[r2SCAN molecular dynamics] bare W(100), one impact of a neutral 15 eV He atom, incident along the normal, on a line that passes 0.70 Å from W at the top and 1.64 Å from W 1.5 Å below the top, slab at 0 K (remark: one trajectory, not a mean): He projectile depth at deepest penetration (from the topmost host atom, positive downward) = -0.77 Å, distance of closest approach between the projectile and any W atom = 1.18 Å, energy of the most energetic W recoil in the target = 0.58 eV